reaction Ru(cyclo[CH2CHCHCHCHCH])(PhEt)* → Ru(PhEt)* + cyclo[CH2CHCHCHCHCH]* on Ru(10-15), PhEt: ethylbenzene
functional: rev-vdW-DF2
remark: this method puts whole depositions too far uphill
energy change of the surface reaction, each species adsorbed on its own: -0.79 eV

gas-phase dissociative electron attachment e⁻ + Cu(nacnac)(PH3) → Cu(PH3)⁻ (as loosely held pieces) + nacnac, nacnac: N,N'-dimethyl-2,4-pentanediiminato
functional: r2SCAN-D4//ωB97X-D3(BJ)
remark: not checked against measurements
minimum energy thermochemically required for the reaction at 0 K: 3.57 eV

gaseous SiBr3⁻, singlet, anion of: tribromosilyl radical
functional: ωB97X-D3(BJ)
harmonic frequency 1 of 6 (lowest to highest): 93 cm-1
harmonic frequency 2 of 6 (lowest to highest): 93 cm-1
harmonic frequency 3 of 6 (lowest to highest): 132 cm-1
harmonic frequency 4 of 6 (lowest to highest): 330 cm-1
harmonic frequency 5 of 6 (lowest to highest): 330 cm-1
harmonic frequency 6 of 6 (lowest to highest): 366 cm-1

gas-phase DI process e⁻ + Ta(SiCl3)Cl4 → 2e⁻ + TaCl4⁺ + SiCl3
functional: ωB97M-V//ωB97X-D3(BJ)
remark: not checked against measurements
minimum energy thermochemically required for the reaction at 0 K: 9.18 eV

reaction of adsorbed W(CH3) with adsorbed H to give adsorbed W and adsorbed CH4 on the Si-terminated (112) surface of tetragonal WSi2
functional: rev-vdW-DF2
remark: this method missed its lab check; probably too high; only an estimate, as no saddle converged
transition-state energy relative to the separately adsorbed reactants: 1.22 eV

Si (Fd-3m), cleavage through a sheet of Ti on Si sites in the (111) plane, 1.95 Ti per nm² or 1 per 4 primitive cells of the plane, neutral cell, cut between atomic planes 2.36 Å apart
functional: r2SCAN meta-GGA
remark: on a k-mesh that may miss the band edges
calculated band gap at a rigid opening of 2.2 Å: 0.00 eV

Rh_n (n = 6) on a fluorinated α-Al2O3(0001) slab with 15.3 bridging F per nm², minimum-energy configuration found, non-reacted with the surface
functional: r2SCAN+rVV10
remark: this method missed its lab check; its magnetic state differs between methods
average adatom–adatom binding energy per atom of the cluster, isolated-adatom reference (positive = attractive): 2.75 eV
energy required to detach a single atom from the cluster onto the bare surface as an isolated adatom: 3.67 eV
excess energy per atom relative to the bulk metal: 2.85 eV
average energy per atom needed to remove all atoms of the cluster from the surface to vacuum as free atoms: 2.94 eV
energy required to break up into separate 4- and 2-atom clusters on the surface: 4.85 eV
energy required to break up into separate 3- and 3-atom clusters on the surface: 5.37 eV

gas-phase reaction [VBr4]2 → 2 VBr4
functional: r2SCAN-D4//PBE0-D3(BJ)
remark: not checked against measurements; a ground state's spin is unsure; the dimer is a loose pair
298 K dissociation enthalpy: 9.6 kJ mol⁻¹

the gas-phase dissociation GeF4(py)⁻ → GeF3(py)⁻ (as loosely held pieces) + F, py: pyridine
functional: ωB97M-V//ωB97X-D3(BJ)
remark: not checked against measurements
0 K dissociation energy: 3.05 eV

amorphous In-Zn oxide (In:Zn = 1:2), Zn atom (neighbours O at 1.95, 1.96, 1.98 and 2.04 Å; nearest metal Zn at 2.74 Å; 3.92 Å from the defect) at an O vacancy holding one H (charge 0; as H on metal; the missing O was bonded to 4 Zn; nearest metals Zn at 1.7 Å, Zn at 1.8 Å, Zn at 2.3 Å, Zn at 3.2 Å and Zn at 3.4 Å)
functional: r2SCAN meta-GGA
remark: not checked against measurements; a learned potential made the glass; the isotropic part lacks core polarization; this form is never the stable one in HSE06
isotropic value of the ⁶⁷Zn hyperfine A tensor: -4.4 MHz
⁶⁷Zn HFC tensor principal value of least magnitude: -0.4 MHz
principal ⁶⁷Zn HFCC (middle in magnitude): -6.2 MHz
largest-magnitude principal value of the ⁶⁷Zn hyperfine tensor: -6.7 MHz

hydroxylated α-cristobalite SiO2(101) (4.9 OH/nm², single silanols), etch step (*O)3SiF + CF2(g) → (*O)2SiF-CF2-*O (CF2 inserting into the Si-O back bond), simulation cell of 1.63 nm²
functional: r2SCAN+rVV10
remark: this method missed its lab check on barriers
E_a (from the adsorbed state): 0.71 eV
ΔE‡ measured from the separated reactants: 0.29 eV
backward activation energy E_a,b: 1.12 eV

gaseous ReO(NH2), name: amidooxorhenium
functional: ωB97M-V//ωB97X-D3(BJ)
remark: not checked against measurements; a ground state's spin is unsure
adiabatic electron affinity (AEA): 1.40 eV
vertical detachment energy of the anion: 1.59 eV

InP (F-43m), Ti substituting for In at the (111) coherent twin boundary, rotational twin, defect charge q = +1
functional: r2SCAN (VASP)
remark: not checked against measurements; uncertain by about 0.005 eV from the potential step across the fault
dopant segregation energy at the site closest to the fault plane, taken from the side of the polar fault with the lower dopant energy, negative values meaning segregation is favored: -0.026 eV

Zr adatom on freestanding N-doped divacancy graphene with 4 N atoms substituted at the vacancy edge
functional: r2SCAN+rVV10
remark: not checked against measurements; leaving the opening costs more
energy barrier for passing through the monolayer from the landing site: 1.46 eV

wurtzite Al0.67Sc0.33N with Ti on 2.08% of the cation sites and C on 2.08% of the anion sites, stress-free, one quasi-random Al31Sc16TiCN47 cell
functional: HSE06 hybrid DFT
remark: the same calculation in r2SCAN+rVV10 missed its lab check
squared thickness-mode coupling factor k_t²: 22.6 %

clean Si0.5Ge0.5(001)-2×1, strained to the lattice of Si (−2.0%), reaction BH3(g) → BH2* + H* (dissociative adsorption; BH2 goes to the Si atom and H to the Ge atom) at the two atoms of one dimer (bare Si and bare Ge), 2.36 nm² cell
functional: r2SCAN+rVV10
remark: one random arrangement of the alloy
TS distance between the B and Si atoms that become bonded: 1.97 Å
TS distance between the H and Ge atoms that become bonded: 1.58 Å
TS bond length of the B–H bond that is cleaved: 1.87 Å
lower bound on ν_imag at the transition state: 363 cm-1

acetylacetone (enol) adsorbed on AlN(0001), with NH2 on three in four of the top Al atoms and NH3 on the rest, molecularly adsorbed at 1.00 per nm²
functional: ωB97M-V//r2SCAN+rVV10
remark: not checked against measurements; the slab has an unscreened polarization field
binding energy to the surface (negative if bound): -0.67 eV

peroxide O-O bond arising from self-trapping of holes (net charge +2) in amorphous In-Ga-Zn-O with [In]:[Ga]:[Zn] = 1:1:4, within a few Å of an O atom contributing to the VBM, initially threefold coordinated by Zn (1.87, 1.94, 1.96 Å), electron chemical potential at the CBM, perfect film as reference
functional: r2SCAN meta-GGA
remark: a learned potential made the glass; not checked against measurements, and a related check on crystals missed; one site in one model
energy required to form the defect in charge state +2: 2.42 eV

gas-phase reaction BCl2(NHiPr) → BHCl2 + HN=CMe2
functional: transition-state theory on r2SCAN-D4//PBE0-D3(BJ)
remark: not checked against measurements; the saddle lies below the separated products
log10(k∞/s⁻¹) at 200 °C: -10.3
log10(k∞/s⁻¹) at 300 °C: -6.1
log10(k∞/s⁻¹) at 400 °C: -3.2

a-InGaZnO4 at a low density of 5.53 g/cm³, In atom (neighbours O at 2.05, 2.08, 2.13, 2.20 and 2.26 Å; nearest metal Zn at 3.10 Å; 2.15 Å from the defect) at an O vacancy (charge +2; the missing O was bonded to 2 In, 1 Ga and 1 Zn; nearest metals Ga at 2.0 Å, Zn at 2.0 Å, In at 2.2 Å, In at 2.7 Å and In at 2.8 Å)
functional: HSE06 ΔSCF on r2SCAN geometries
remark: not checked against measurements; a learned potential made the glass; without the cell's charged background, about 0.2 eV higher per unit of positive charge
In 3d BE shift vs. mean In BE of the defect-free film: 0.64 eV

the gas-phase ion-pair formation e⁻ + WS2 → WS⁺ + S⁻ + e⁻
functional: ωB97M-V//ωB97X-D3(BJ)
remark: not checked against measurements; a ground state's spin is unsure
minimum energy thermochemically required for the reaction at 0 K: 10.51 eV

chlorinated monoclinic HfO2(-111), with 2.3 terminal Cl and 6.9 bridging Cl per nm², one impact of a neutral 25 eV Ar atom, incident along the normal, aimed at a point 0.1 Å from the highest Hf atom, on a line that passes 0.10 Å from Hf at the top and 1.27 Å from O 1.5 Å below the top, slab at 0 K, depths below the host's highest atom, negative above it
functional: r2SCAN molecular dynamics
remark: one trajectory, not a mean
increase in potential energy at t = 36.7 fs: 17.47 eV
increase in potential energy at t = 48.8 fs: 5.66 eV
increase in potential energy at t = 58.9 fs: 6.82 eV
increase in potential energy at t = 68.7 fs: 6.90 eV
increase in potential energy at t = 88.2 fs: 8.38 eV
increase in potential energy at t = 98 fs: 9.90 eV

two-atom system of uncharged Rb and Sr in free space, lowest-lying state found, central collision (b = 0), energy in the centre-of-mass frame
functional: scalar-relativistic Hartree-Fock
remark: not checked against measurements
r_min(E = 1000 eV): 0.634 Å
r_min(E = 3000 eV): 0.4518 Å

otherwise hydrogen-covered germanium (001)-(2×1) surface, reaction SiH3* + H* → SiH2* + H2(g) (elimination from an adsorbed fragment; the group's H leaves with the other site's H) at the two atoms of one dimer (Ge-SiH3 and Ge-H), A = 2.56 nm² per surface cell
functional: r2SCAN+rVV10
remark: not checked against measurements
reaction energy to separated products at the most favourable site found: 1.19 eV

Ta-doped 2H-MoSe2 (P63/mmc, 12.5% of Mo sites substituted, 2.0×10²¹ cm⁻³), layered bulk, neutral dopants in a periodic supercell, undoped r2SCAN+rVV10 lattice parameters, without SOC
functional: TASK on r2SCAN+rVV10 geometries
remark: not checked against measurements
E_V(doped) − E_V(undoped) with the host cores aligned: 0.197 eV
spectral weight P_Km(k) of the valence band edge state: 89 %
fraction of the valence band edge state on tantalum: 9.0 %
energy of the minority-spin valence band edge relative to the majority-spin edge: 0.055 eV
shift of the conduction band minimum on doping, referenced to the host atomic cores: 0.088 eV
retained spectral weight at the conduction band minimum (CBM): 90 %

the reaction CH2CHCH(CH2)O* + O* → CH2CH(O)CHCH* + OH* on Mo(110)
functional: RPBE//rev-vdW-DF2
transition-state energy relative to the separately adsorbed reactants: 1.29 eV

gaseous SnMe(vinyl), name: methyl(vinyl)tin
functional: CCSD(T)//ωB97X-D3(BJ)
remark: not checked against measurements
vertical ionization potential: 8.15 eV
ionization energy (adiabatic): 7.80 eV
EA (vertical): 0.77 eV
adiabatic electron affinity (AEA): 0.92 eV
vertical detachment energy of the anion: 0.93 eV

isolated Au adatom on an unsupported 1T-SnS2 monolayer
functional: HSE06 hybrid DFT
remark: such sites, shapes and spins missed their lab check
spin magnetic moment per supercell, charge state -1: 0.0 μ_B
d(Au–S) to the nearest neighbour at q = -1: 2.31 Å
vertical height of Au above the outermost atomic layer of the monolayer, charge state -1: 0.58 Å
Au Bader charge, charge state -1: 0.07 e

TaSi2 (P6222), randomly placed Si atoms on Ta sites, 12.2 per 100 lattice sites, or 37% of the Ta sites
functional: LDA on PBEsol geometries
remark: the lattice partly rebuilt itself on relaxing
N(E_F): 0.32 states/(eV atom)

reaction Ti(N(CH3)2)(NH2)* → Ti(N(CH3)2)* + NH2* on N/Ti-terminated TiN(100)
functional: harmonic transition-state theory on r2SCAN+rVV10//rev-vdW-DF2
remark: the same calculation in rev-vdW-DF2 missed its lab check on barriers; the saddle has no imaginary mode on a rigid slab
log10(k_f/s⁻¹) at 200 °C: -9.0
log10(k_f/s⁻¹) at 300 °C: -5.2
log10(k_f/s⁻¹) at 400 °C: -2.6
300 °C reverse rate constant per site at unit coverages, log10(k/s⁻¹): 10.2

antipolar orthorhombic (Pbca) ZrO2 with Te on 3.12% of the cation sites, stress-free, one quasi-random Zr31TeO64 cell
functional: DFT (PBEsol)
remark: not checked against measurements
shortest axis of the pseudocubic unit cell: 5.031 Å
median of the three pseudocubic lattice parameters: 5.081 Å
longest cell edge in the pseudocubic setting: 5.255 Å

a Se vacancy with added 2 H near the interface of amorphous HfO2 on monolayer WSe2, 1.6 Å into the monolayer WSe2 from interface 1
functional: HISS
remark: one site in one model; not checked against measurements
passivation reaction energy (negative if exothermic) exchanging atoms with H2 molecules (Fermi level at mid-gap of monolayer WSe2): -0.59 eV